DFT results

Crystal & Symmetry & Case & Functional & Remark & Result \\
\hline
amorphous Ga2O3 & - & Ga atom (with a share of the trapped electrons; neighbours O at 1.90, 1.90 and 1.94 Å; H at 2.13 Å; nearest metal Ga at 2.41 Å; 1.68 Å from the defect) at an O vacancy holding one H (charge -1; as H on metal; the missing O was bonded to 3 Ga; nearest metals Ga at 1.7 Å, Ga at 1.7 Å, Ga at 2.0 Å, Ga at 3.3 Å and Ga at 3.3 Å) & LAK ΔSCF on r2SCAN geometries & not checked against measurements; a learned potential made the glass; metals trap two of the electrons; without the cell's charged background, about 0.2 eV higher per unit of positive charge & XPS chemical shift ΔE$_b$ of the Ga 2p level relative to its mean in the defect-free film -1.01 eV \\
gallium monophosphide (GaP) & - & P-site N adjacent to P-site S (N$_{P}$–S$_{P}$), charge +1, atom: Ga with 1 N at 2.02 Å, 2 P at 2.37 Å and 1 S at 2.52 Å, 2.0 Å from the defect & r2SCAN ΔSCF & such values missed their lab check, which had only other elements; one k-point can split like atoms by about 0.3 eV & Ga 2p binding energy shift with respect to the pristine bulk 0.93 eV; Ga 2p initial-state CLS vs. defect-free bulk 0.73 eV; final-state contribution to the Ga 2p core-level shift relative to the perfect crystal 0.20 eV \\
a-InGaZnO (In:Ga:Zn = 5:1:6) & - & Ga atom (with a share of the trapped electrons; neighbours O at 1.87, 1.93 and 2.10 Å; H at 1.82 Å; nearest metal In at 2.77 Å; 1.59 Å from the defect) at an O vacancy holding one H (charge -1; as H on metal; the missing O was bonded to 2 In and 1 Ga; nearest metals Ga at 1.6 Å, In at 1.7 Å, In at 2.4 Å, Zn at 3.3 Å and Zn at 3.7 Å) & LAK ΔSCF on r2SCAN geometries & not checked against measurements; a learned potential made the glass; it may ionize in a larger cell; metals trap two of the electrons, and in HSE06 such forms are almost never as stable as charge +1; without the cell's charged background, about 0.2 eV higher per unit of positive charge & XPS chemical shift ΔE$_b$ of the Ga 2p level relative to its mean in the defect-free film -0.54 eV \\
Ga-Zn-O in the amorphous phase (Ga:Zn at. ratio 2:1) & - & Ga atom (with a share of the trapped electrons; neighbours O at 1.89, 1.89 and 1.92 Å; nearest metal Ga at 2.51 Å; 1.46 Å from the defect) at an O vacancy (charge 0; the missing O was bonded to 2 Ga and 1 Zn; nearest metals Ga at 1.5 Å, Ga at 1.6 Å, Zn at 3.3 Å, Ga at 3.3 Å and Ga at 3.5 Å) & r2SCAN ΔSCF & not checked against measurements; a learned potential made the glass & XPS chemical shift ΔE$_b$ of the Ga 2p level relative to its mean in the defect-free film -0.66 eV \\
amorphous In-Ga-Zn oxide (In:Ga:Zn = 2:1:3) & - & Ga atom (with a share of the trapped electrons; neighbours O at 1.87, 1.88 and 1.91 Å; nearest metal In at 2.58 Å; 2.49 Å from the defect) at interstitial H (charge -1; as a hydroxyl; nearest metals Zn at 2.4 Å, Ga at 2.5 Å, Ga at 2.5 Å, Ga at 2.6 Å and Zn at 3.3 Å) & r2SCAN ΔSCF & not checked against measurements; a learned potential made the glass; metals trap two of the electrons, and in HSE06 such forms are almost never as stable as charge +1; includes a lasting rearrangement of the glass; without the cell's charged background, about 0.2 eV higher per unit of positive charge & XPS chemical shift ΔE$_b$ of the Ga 2p level relative to its mean in the defect-free film -0.33 eV \\
amorphous In-Ga oxide (In:Ga = 1:5) & - & Ga atom (neighbours O at 1.86, 1.89, 1.92 and 2.04 Å; H at 1.82 Å; nearest metal Ga at 3.05 Å; 1.82 Å from the defect) at an O vacancy holding one H (charge -1; as H on metal; the missing O was bonded to 3 Ga; nearest metals Ga at 1.9 Å, Ga at 2.1 Å, Ga at 2.2 Å, Ga at 3.2 Å and Ga at 3.3 Å) & r2SCAN ΔSCF & not checked against measurements; a learned potential made the glass; metals trap two of the electrons, and in HSE06 such forms are almost never as stable as charge +1; without the cell's charged background, about 0.2 eV higher per unit of positive charge & XPS chemical shift ΔE$_b$ of the Ga 2p level relative to its mean in the defect-free film -0.36 eV \\
Ga-Zn-O in the amorphous phase (Ga:Zn at. ratio 5:1) & - & Ga atom (neighbours O at 1.75, 1.81, 1.96 and 2.07 Å; nearest metal Ga at 3.02 Å; 2.22 Å from the defect) at an O vacancy (charge +2; the missing O was bonded to 2 Ga and 2 Zn; nearest metals Ga at 2.2 Å, Ga at 2.4 Å, Zn at 2.5 Å, Zn at 2.8 Å and Ga at 3.4 Å) & HSE06 ΔSCF on r2SCAN geometries & not checked against measurements; a learned potential made the glass; without the cell's charged background, about 0.2 eV higher per unit of positive charge & XPS chemical shift ΔE$_b$ of the Ga 2p level relative to its mean in the defect-free film 0.88 eV \\
hafnium zirconate (HfZrO$_4$) & Pc & O-site C adjacent to Hf-site Ga (C$_{O}$–Ga$_{Hf}$), polar orthorhombic phase, Hf and Zr in alternate (001) planes, charge +1, on the O site with 2 Hf at 2.12 to 2.24 Å and 2 Zr at 2.15 to 2.26 Å, atom: Ga with 4 O at 1.86 to 2.05 Å and 1 C at 1.93 Å, part of the defect & PBEsol ΔSCF on r2SCAN geometries & such values missed their lab check, which had only other elements & Ga 2p core-level shift with respect to Ga_Hf in the -1 charge state -0.34 eV \\
In-Ga-O in the amorphous phase (In:Ga at. ratio 2:1) & - & Ga atom (neighbours O at 1.83, 1.86 and 1.91 Å; H at 1.53 Å; nearest metal In at 3.01 Å; 1.53 Å from the defect) at an O vacancy holding two H (charge 0; as two H on metals; the missing O was bonded to 2 In and 2 Ga; nearest metals In at 1.9 Å, Ga at 2.1 Å, In at 2.1 Å, Ga at 2.9 Å and Ga at 3.4 Å) & HSE06 ΔSCF on r2SCAN geometries & not checked against measurements; a learned potential made the glass; includes a lasting rearrangement of the glass & XPS chemical shift ΔE$_b$ of the Ga 2p level relative to its mean in the defect-free film -0.42 eV \\
amorphous Al$_2$O$_3$ film on amorphous InGaZnO$_4$ & - & Ga atom (bonded to 3 O at 1.88 to 2.10 Å and 1 Zn at 2.46 Å; 1.4 Å from the defect's centre; 2.7 Å into the amorphous InGaZnO4 from the interface) at an O vacancy (charge 0; 3.9 Å into the amorphous InGaZnO4 from the interface) in a stack & PBEsol ΔSCF on HSE06 geometries & atoms' shifts narrowly missed their lab check; one small model of the interface; includes a wider rearrangement of the stack & Ga 2p BE shift vs. the same atom without the defect -0.83 eV; Ga 2p chemical shift due to initial-state effects, relative to the same atom in the defect-free system -0.06 eV; screening part of the defect-induced Ga 2p core-level shift (same atom, with vs. without the defect) -0.77 eV \\
Al$_2$O$_3$ on the As-terminated In$_{0.5}$Ga$_{0.5}$As(001) surface & - & Ga atom (bonded to 1 S at 2.28 Å and 3 As at 2.49 to 2.54 Å; bonded to the added S; 2.5 Å into the In0.5Ga0.5As from the interface) at an As dangling bond (backed by one As, one Ga and one In) with S in place of the As (charge -2; 1.0 Å into the In0.5Ga0.5As from the interface) in a stack & HSE06 ΔSCF & atoms' shifts narrowly missed their lab check; one small model of the interface; the alloy is an ordered stand-in; includes a wider rearrangement of the stack & Ga 2p BE shift vs. the same atom without the defect -0.60 eV \\
amorphous In-Ga-Zn oxide (In:Ga:Zn = 1:3:6) & - & metal atom (of those within 4 Å) whose 1s level changes most at interstitial H (charge +1) & r2SCAN ΔSCF & not checked against measurements; a learned potential made the glass; without the cell's charged background, about 0.2 eV higher per unit of positive charge; some sites include a lasting rearrangement of the glass & Ga 2p XPS binding-energy shift from the element's average in the defect-free film (mean over 6 Ga-occupied sites) 0.21 eV; lower end of the range of Ga 2p binding-energy shifts ΔE$_b$ at 6 Ga sites (zero at the Ga mean of the film without defects) 0.02 eV; highest gallium 2p binding-energy shift among the 6 sites occupied by gallium, with that element's mean in the defect-free film taken as zero 0.44 eV \\
Al$_2$O$_3$/GaN(0001) & - & Ga atom (bonded to 4 N at 1.90 to 1.96 Å; 4.0 Å from the defect's centre; 3.5 Å into the GaN from the interface at the Ga face (0001) of GaN) at interstitial H (charge -1; 0.1 Å into the amorphous Al2O3 from the interface at the Ga face (0001) of GaN) in a stack & r2SCAN ΔSCF on HSE06 geometries & atoms' shifts narrowly missed their lab check; one small model of the interface; the glass has partly ordered & Ga 2p BE shift vs. the same atom without the defect -0.56 eV \\
amorphous In-Ga-Zn oxide (In:Ga:Zn = 4:1:1) & - & Ga atom (with a share of the trapped electrons; neighbours O at 1.86, 1.91 and 1.92 Å; nearest metal Zn at 2.41 Å; 1.97 Å from the defect) at an O vacancy (charge 0; the missing O was bonded to 2 In, 1 Ga and 1 Zn; nearest metals Zn at 1.7 Å, Ga at 2.0 Å, In at 2.4 Å, In at 2.6 Å and Ga at 3.2 Å) & LAK ΔSCF on r2SCAN geometries & not checked against measurements; a learned potential made the glass & XPS chemical shift ΔE$_b$ of the Ga 2p level relative to its mean in the defect-free film -0.91 eV \\
pseudomorphic Al0.25Ga0.75N on GaN(0001) & - & Ga atom (bonded to 4 N at 1.94 to 1.96 Å; 3.4 Å from the defect's centre; 1.6 Å into the GaN from the interface at the N face (000-1) of GaN) at interstitial H (charge +1; 2.8 Å into the GaN from the interface at the N face (000-1) of GaN) in a stack & HSE06 ΔSCF & atoms' shifts narrowly missed their lab check; one small model of the interface; the alloy is an ordered stand-in & Ga 2p core-level shift relative to the mean binding energy inside defect-free GaN 0.34 eV \\
In-Ga-O in the amorphous phase (In:Ga at. ratio 1:1) & - & Ga atom (with a share of the trapped electrons; neighbours O at 1.84, 1.92 and 1.96 Å; nearest metal In at 2.62 Å; 1.5 Å from the defect) at an O vacancy holding one H (charge -1; as H on metal; the missing O was bonded to 2 In and 1 Ga; nearest metals Ga at 1.5 Å, In at 1.8 Å, In at 2.3 Å, Ga at 3.0 Å and Ga at 3.3 Å) & HSE06 ΔSCF on r2SCAN geometries & not checked against measurements; a learned potential made the glass; it may ionize in a larger cell; metals trap two of the electrons, and in HSE06 such forms are almost never as stable as charge +1; without the cell's charged background, about 0.2 eV higher per unit of positive charge & XPS chemical shift ΔE$_b$ of the Ga 2p level relative to its mean in the defect-free film -0.47 eV \\
Ga-Zn-O in the amorphous phase (Ga:Zn at. ratio 1:2) & - & Ga atom (with a share of the trapped electrons; neighbours O at 1.83, 1.89 and 1.96 Å; nearest metal Zn at 2.55 Å; 1.4 Å from the defect) at an O vacancy (charge 0; the missing O was bonded to 1 Ga and 3 Zn; nearest metals Ga at 1.4 Å, Zn at 1.6 Å, Zn at 2.2 Å, Zn at 2.3 Å and Zn at 3.2 Å) & r2SCAN ΔSCF & not checked against measurements; a learned potential made the glass & XPS chemical shift ΔE$_b$ of the Ga 2p level relative to its mean in the defect-free film -1.09 eV \\
amorphous SiO$_2$ on an amorphous InGaZnO$_4$ substrate (structural model 2) & - & Ga atom (bonded to 4 O at 1.82 to 1.89 Å; 3.7 Å from the defect's centre; 1.5 Å into the amorphous InGaZnO4 from the interface) at C on O's site with added F (charge +5; 4.4 Å into the amorphous InGaZnO4 from the interface) in a stack & HSE06 ΔSCF & atoms' shifts narrowly missed their lab check; one small model of the interface; includes a wider rearrangement of the stack; an unsure alignment; atoms move off their sites & Ga 2p BE shift vs. the same atom without the defect 1.65 eV \\
rutile (titanium(IV) oxide) & - & Ti-site Ga adjacent to a vacant O site (Ga$_{Ti}$–Va$_{O}$), charge +1, atom: Ga with 5 O at 1.86 to 1.97 Å, part of the defect & HSE06 ΔSCF on r2SCAN geometries & such values missed their lab check, which had only other elements & Ga 2p core-level shift with respect to Ga_Ti in the -1 charge state 0.32 eV \\
amorphous Ga-Zn oxide (Ga:Zn = 1:1) & - & Ga atom (neighbours O at 1.89, 1.96, 2.10, 2.17 and 2.27 Å; H at 1.63 Å; nearest metal Ga at 2.97 Å; 1.63 Å from the defect) at interstitial H (charge -1; as H on metal; nearest metals Ga at 1.6 Å, Zn at 2.2 Å, Ga at 2.5 Å, Zn at 2.9 Å and Zn at 3.0 Å) & HSE06 ΔSCF on r2SCAN geometries & not checked against measurements; a learned potential made the glass; usually not the lowest form at this charge; without the cell's charged background, about 0.2 eV higher per unit of positive charge & XPS chemical shift ΔE$_b$ of the Ga 2p level relative to its mean in the defect-free film -0.30 eV \\
Ga-Zn-O in the amorphous phase (Ga:Zn at. ratio 1:5) & - & Ga atom (neighbours O at 1.82, 1.83, 1.90 and 1.92 Å; nearest metal Zn at 2.81 Å), pristine structure from quench run 5 & LAK ΔSCF on r2SCAN geometries & not checked against measurements; a learned potential made the glass & XPS chemical shift ΔE$_b$ of the Ga 2p level relative to its mean in the defect-free film 0.15 eV \\
glassy InGaZnO$_4$ & - & Ga atom (with a share of the trapped electrons; neighbours O at 1.85, 1.93 and 1.94 Å; nearest metal Zn at 2.40 Å; 1.7 Å from the defect) at an O vacancy holding one H (charge -1; as H on metal; the missing O was bonded to 1 In, 1 Ga and 1 Zn; nearest metals Ga at 1.7 Å, Zn at 1.7 Å, In at 2.4 Å, Ga at 2.6 Å and In at 2.9 Å) & LAK ΔSCF on r2SCAN geometries & not checked against measurements; a learned potential made the glass; it may ionize in a larger cell; metals trap two of the electrons, and in HSE06 such forms are almost never as stable as charge +1; without the cell's charged background, about 0.2 eV higher per unit of positive charge & XPS chemical shift ΔE$_b$ of the Ga 2p level relative to its mean in the defect-free film -1.21 eV \\
a-InGaZnO (In:Ga:Zn = 1:4:1) & - & Ga atom (with a share of the trapped electrons; neighbours O at 1.91, 1.95 and 1.95 Å; nearest metal Ga at 2.48 Å; 4.45 Å from the defect) at an O vacancy holding one H (charge -1; as H on metal; the missing O was bonded to 1 In and 3 Ga; nearest metals Ga at 1.8 Å, Ga at 2.0 Å, In at 2.5 Å, Ga at 2.5 Å and Ga at 3.1 Å) & LAK ΔSCF on r2SCAN geometries & not checked against measurements; a learned potential made the glass; metals trap two of the electrons, and in HSE06 such forms are almost never as stable as charge +1; without the cell's charged background, about 0.2 eV higher per unit of positive charge & XPS chemical shift ΔE$_b$ of the Ga 2p level relative to its mean in the defect-free film -0.60 eV \\
alpha-Al2O3 & R-3c & Ga on Al's site next to Hf on Al's site, charge +1, atom: Ga with 6 O at 1.88 to 2.11 Å, part of the defect & r2SCAN ΔSCF & such values missed their lab check, which had only other elements & Ga 2p core-level shift with respect to Ga_Al in the 0 charge state 0.59 eV; initial-state term of ΔE$_B$(Ga 2p) (reference: Ga on the Al site, defect charge 0) 0.64 eV; Ga 2p XPS shift due to final-state effects (referenced to gallium substituting for aluminum in the 0 charge state) -0.05 eV \\
a-InGaZnO (In:Ga:Zn = 3:1:2) & - & metal with a share of the trapped electrons at an O vacancy holding one H (charge -1; with two electrons trapped on metals) & r2SCAN ΔSCF & not checked against measurements; a learned potential made the glass; without the cell's charged background, about 0.2 eV higher per unit of positive charge; most sites may ionize in a larger cell; some sites aren't minima in HSE06; most sites are probably less stable than at charge +1 & Ga 2p XPS binding-energy shift from the element's average in the defect-free film (mean over 6 Ga-occupied sites) -0.56 eV; lower end of the range of Ga 2p binding-energy shifts ΔE$_b$ at 6 Ga sites (zero at the Ga mean of the film without defects) -0.80 eV; highest gallium 2p binding-energy shift among the 6 sites occupied by gallium, with that element's mean in the defect-free film taken as zero -0.35 eV \\
gallium(III) antimonide (GaSb) & - & Ga-site Sc (Sc$_{Ga}$), charge 0, atom: Ga with 4 Sb at 2.64 to 2.66 Å, 4.4 Å from the defect & r2SCAN ΔSCF & such values missed their lab check, which had only other elements; one k-point can split like atoms by about 0.3 eV & Ga 2p binding energy shift with respect to the pristine bulk 0.00 eV; Ga 2p initial-state CLS vs. defect-free bulk 0.00 eV; final-state contribution to the Ga 2p core-level shift relative to the perfect crystal 0.00 eV \\
SiO2 on the polar faces of GaN & - & Ga atom (bonded to 2 O at 1.81 to 1.85 Å, 1 N at 2.20 Å and 1 Si at 2.48 Å; 1.3 Å from the defect's centre; 1.4 Å into the amorphous SiO2 from the interface at the N face (000-1) of GaN) at an O vacancy (charge 0; 1.7 Å into the amorphous SiO2 from the interface at the N face (000-1) of GaN) in a stack & HSE06 ΔSCF & atoms' shifts narrowly missed their lab check; one small model of the interface; includes this model's interface dipole & Ga 2p core-level shift relative to the mean binding energy inside defect-free GaN -0.21 eV \\
a-InGaZnO (In:Ga:Zn = 2:1:2) & - & Ga atom (neighbours O at 1.84, 1.85, 1.86 and 1.98 Å; nearest metal In at 2.99 Å; 2.72 Å from the defect) at interstitial H (charge +1; as a hydroxyl; nearest metals In at 2.6 Å, In at 2.7 Å, Ga at 2.7 Å, In at 2.8 Å and In at 3.0 Å) & HSE06 ΔSCF on r2SCAN geometries & not checked against measurements; a learned potential made the glass; without the cell's charged background, about 0.2 eV higher per unit of positive charge & XPS chemical shift ΔE$_b$ of the Ga 2p level relative to its mean in the defect-free film 0.41 eV \\
amorphous In-Ga oxide (In:Ga = 1:2) & - & Ga atom (neighbours O at 1.85, 1.87 and 1.88 Å; H at 1.60 Å; nearest metal Ga at 3.06 Å; 1.6 Å from the defect) at an O vacancy holding one H (charge +1; as H on metal; the missing O was bonded to 1 In and 2 Ga; nearest metals Ga at 1.8 Å, Ga at 1.9 Å, In at 2.1 Å, Ga at 3.0 Å and Ga at 3.3 Å) & HSE06 ΔSCF on r2SCAN geometries & not checked against measurements; a learned potential made the glass; without the cell's charged background, about 0.2 eV higher per unit of positive charge & XPS chemical shift ΔE$_b$ of the Ga 2p level relative to its mean in the defect-free film 0.30 eV \\
a-InGaZnO (In:Ga:Zn = 3:2:1) & - & Ga atom (neighbours O at 1.87, 1.87 and 1.95 Å; H at 1.61 and 2.00 Å; nearest metal Zn at 3.17 Å; 1.61 Å from the defect) at an O vacancy holding two H (charge 0; as two H on metals; the missing O was bonded to 1 In, 1 Ga and 1 Zn; nearest metals Ga at 1.8 Å, Zn at 1.9 Å, In at 2.2 Å, Ga at 3.2 Å and Ga at 3.5 Å) & r2SCAN ΔSCF & not checked against measurements; a learned potential made the glass & XPS chemical shift ΔE$_b$ of the Ga 2p level relative to its mean in the defect-free film -0.14 eV \\
SiO$_2$ on the polar planes of Al$_{0.25}$Ga$_{0.75}$N & - & Ga atom (bonded to 1 O at 1.90 Å and 3 N at 1.91 to 1.94 Å; bonded to the added O; 1.4 Å into the Al0.25Ga0.75N from the interface at the N face (000-1) of Al0.25Ga0.75N) at an N dangling bond (backed by two Ga and one Al) with O in place of the N (charge 0; 1.1 Å into the Al0.25Ga0.75N from the interface at the N face (000-1) of Al0.25Ga0.75N) in a stack & PBEsol ΔSCF on HSE06 geometries & atoms' shifts narrowly missed their lab check; one small model of the interface & Ga 2p BE shift vs. the same atom without the defect 0.25 eV; Ga 2p chemical shift due to initial-state effects, relative to the same atom in the defect-free system 0.13 eV; screening part of the defect-induced Ga 2p core-level shift (same atom, with vs. without the defect) 0.12 eV \\
a-InGaZnO (In:Ga:Zn = 1:2:1) & - & Ga atom (with a share of the trapped electrons; neighbours O at 1.85, 1.85 and 1.95 Å; nearest metal In at 2.71 Å; 2.54 Å from the defect) at an O vacancy holding one H (charge -1; as H on metal; the missing O was bonded to 1 In and 2 Ga; nearest metals Ga at 1.9 Å, In at 2.0 Å, Ga at 2.5 Å, Zn at 2.7 Å and In at 3.1 Å) & LAK ΔSCF on r2SCAN geometries & not checked against measurements; a learned potential made the glass; metals trap two of the electrons, and in HSE06 such forms are almost never as stable as charge +1; includes a lasting rearrangement of the glass; without the cell's charged background, about 0.2 eV higher per unit of positive charge & XPS chemical shift ΔE$_b$ of the Ga 2p level relative to its mean in the defect-free film -0.74 eV \\